Simulation summary

| compound | symmetry | method | remark | result |
|---|---|---|---|---|
| Cs2HgIn2Br6 | P-1 | r2SCAN+rVV10 | - | nearest-neighbour bond length d(In–Br) 2.57 Å; nearest-neighbour bond length d(Cs–Br) 3.62 Å; nearest-neighbour bond length d(Hg–Br) 3.65 Å |
| Rb4ScNp3Te8 | R-3m | r2SCAN+rVV10 | - | energy above hull (E_hull) 11 meV per atom; cohesive energy per atom 4.08 eV/atom; density 5.85 g/cm3; formation enthalpy with spin-orbit coupling -1.385 eV/atom |
| AlCo₂LaC | Cmcm | r²SCAN | - | DOS at the Fermi level 0.56 per eV per atom |
| YZn8 | I4/mmm | r²SCAN | - | color coordinate L* 88; colour parameter a* 4; CIELAB b* 0.00; metric chroma C*_ab 4 |
| RhF₄ (rhodium(IV) fluoride) | Fdd2 | r²SCAN | - | Rh 4d electron count per atom (filled states) 6.7; occupied Rh 4d band center relative to the valence band maximum -3.41 eV; F 2p electron count per atom (filled states) 5.4; occupied F 2p band center relative to the valence band maximum -4.06 eV |
| LiNaSiAs₂ | C2/m | r²SCAN | - | ΔE(VB1–VB2) 0.43 eV |
| Pd8AlSn2 | Immm | r²SCAN | - | DOS at the Fermi level 0.29 per eV per atom |
| Al₂GaTlCl₈ | P-3m1 | r2SCAN+rVV10 shifted to the HSE06 gap | - | photon energy at which the direct absorption coefficient reaches 1 μm⁻¹ 5.39 eV; calculated optical absorption onset relative to E_g 0.18 eV; photon energy at which the direct absorption coefficient reaches 10 μm⁻¹ 5.60 eV; direct optical absorption coefficient α at λ = 589 nm 0.00 per μm; theoretical maximum power conversion efficiency of a 0.5 μm thick solar cell from direct absorption 0.0 % |
| Ga₃AgLa | I-4m2 | r²SCAN | - | La 5d PDOS at E_F (states/eV/La atom) 0.47; La 4f PDOS at E_F (states/eV/La atom) 0.079; Ag 4d PDOS at E_F (states/eV/Ag atom) 0.052; Ga 4s PDOS at E_F (states/eV/Ga atom) 0.020; Ga 4p PDOS at E_F (states/eV/Ga atom) 0.20 |
| Al₂Ir₂NiVTi₂ | P-4m2 | r²SCAN | - | net magnetic moment μ 0.00 μB per atom |
| La2Au5Al3 | Ibam | r²SCAN | - | La 5d electron count per atom (filled states) 2.1; occupied La 5d band center relative to the Fermi level -2.54 eV; La 4f electron count per atom (filled states) 0.2; occupied La 4f band center relative to the Fermi level -2.14 eV; Au 5d electron count per atom (filled states) 9.6; occupied Au 5d band center relative to the Fermi level -5.13 eV |
| chalcopyrite silver aluminum ditelluride | - | r2SCAN+rVV10 | - | occupied Te 5p band center relative to the valence band maximum -2.67 eV |
| Pt₂CaSi | Pnma | r²SCAN | - | Im ε_inter at ħω = 3 eV 11; Im ε_inter at ħω = 5 eV 6.0 |
| ZnNi₂Si | P4/mmm | r²SCAN | - | unsigned quadrupole coupling constant (QCC) of Zn 1.02 MHz; highest Zn NQR frequency 0.307 MHz; principal component of the electric field gradient at the silicon site -0.88 ×10²¹ V/m²; silicon electric field gradient (EFG) asymmetry parameter 0.00 |
| CH₆N₅NaO₃ | C2/c | r²SCAN | - | r2SCAN band gap without spin-orbit coupling 3.94 eV |
| Rh₄La₃P₄ | Immm | r²SCAN | metallic, and in good metals electrons carry most of the heat | B/G 2.05; longitudinal sound velocity v_L 5.41 km s⁻¹; shear wave velocity 2.94 km s⁻¹; average sound speed v_avg 3.28 km s⁻¹; θ_Debye 369 K; κ_min 0.89 W/mK |
| C₆H₂₆As₂Mn₃N₈S₆ | P-1 | r2SCAN+rVV10 | - | shear modulus μ 11.0 GPa; modulus of elasticity 28.2 GPa; transverse contraction ratio 0.29; density 2.21 g/cm3; bulk modulus (K) 21.0 GPa; universal elastic anisotropy (A_U) 1.4 |
| CaCu3Se3 | R-3 | r²SCAN | - | Ca 3d PDOS at E_F (states/eV/Ca atom) 0.14; Cu 3d PDOS at E_F (states/eV/Cu atom) 0.57; Se 4p PDOS at E_F (states/eV/Se atom) 0.68 |
| Y₃LiSi₂O₈F₂ | C2/c | r²SCAN | - | elastic constant C46 -5.3 GPa |
| NaB₁₅ | I2₁2₁2₁ | HSE | - | calculated direct band gap 2.74 eV; calculated band-gap energy (incl. SOC) 2.12 eV |
| SnAu₁₁Ba | C2/m | r²SCAN | - | mean Bader basin volume V_Bader of Ba 23.9 Å^3; mean Bader basin volume V_Bader of Au 20.2 Å^3; mean Bader basin volume V_Bader of Sn 17.5 Å^3 |
| CsSeCN (caesium selenocyanate) | Pnma | r2SCAN+rVV10 | - | mean Bader basin volume V_Bader of Cs 37.7 Å^3; mean Bader basin volume V_Bader of C 11.3 Å^3; mean Bader basin volume V_Bader of N 20.9 Å^3; mean Bader basin volume V_Bader of Se 38.1 Å^3 |
| Sc₃AuN₂ | P6₃/mmc | r²SCAN | - | average net Bader charge per Au atom -1.33 e; average net Bader charge per Sc atom 1.74 e; average net Bader charge per N atom -1.94 e |
| Tl₂NaPS₄ | I-42m | r2SCAN+rVV10 shifted to the HSE06 gap | - | refractive index in the long-wavelength limit 2.52; ε_inf 6.33; 589 nm refractive index 2.77; Δn(λ → ∞) 0.061; Δn at 589 nm 0.087; photon energy at which the direct absorption coefficient reaches 1 μm⁻¹ 2.36 eV |
| NiGe₂ (nickel digermanide) | Pnnm | r²SCAN | - | elastic constant C11 256 GPa; elastic constant C12 92.3 GPa; elastic constant C13 71.1 GPa; elastic constant C22 197 GPa; elastic constant C23 82.9 GPa; elastic constant C33 152 GPa |
| SrZrGe2O7 | C2 | r²SCAN | - | average net Bader charge per Sr atom 1.66 e; average net Bader charge per Zr atom 2.74 e; average net Bader charge per Ge atom 2.49 e; average net Bader charge per O atom -1.34 e |
| Ce₂OSe₂ | Ibam | r²SCAN | - | mean atomic volume 23.7 Å3/atom |
| PuIn₂TlCl₆ | P2₁/c | r2SCAN+U | - | Tl 6s electron count per atom (filled states) 1.9; occupied Tl 6s band center relative to the valence band maximum -4.09 eV; Tl 6p electron count per atom (filled states) 0.7; In 5s electron count per atom (filled states) 1.9; occupied In 5s band center relative to the valence band maximum -2.20 eV; In 5p electron count per atom (filled states) 0.7 |
| Ag₅Ca₃ | P-62m | r²SCAN | - | average net Bader charge per Ca atom 1.38 e; average net Bader charge per Ag atom -0.83 e |
| NiCoSc₂ | P4/mmm | r²SCAN | - | mean Bader basin volume V_Bader of Sc 10.8 Å^3; mean Bader basin volume V_Bader of Co 20.3 Å^3; mean Bader basin volume V_Bader of Ni 20.5 Å^3 |
| CaHg2CdF8 | I-4m2 | r²SCAN | - | hole effective mass in the ab plane 3.6 m₀; hole mass parallel to the c-axis 7.2 m₀ |
| HgRb₄F₆ | R-3c | r²SCAN | - | calculated direct band gap with SOC 3.72 eV |